DFT results

* hydroxylated α-Al2O3(0001), with 15.3 bridging OH per nm², reaction O-H* + Al(OiPr)3 → O-Al(OiPr)2* + iPrOH (first ligand exchange), 1.37 nm² cell: ωB97M-V//r2SCAN+rVV10 (remark: not checked against measurements) E_ads before reaction (negative = bound) -3.07 eV, E(separated products, best site found) − E(separated reactants) -2.12 eV
* I2 adsorbate on IrSi(011) with Si termination, indexed with axes b < a < c: rev-vdW-DF2 (remark: this method missed its lab check on binding energies; some starts fell apart, so it may be short-lived) harmonic Gibbs free energy of adsorption at 10 Pa and 200 °C 0.03 eV, harmonic Gibbs free energy of adsorption at 10 Pa and 300 °C 0.26 eV, harmonic Gibbs free energy of adsorption at 10 Pa and 400 °C 0.49 eV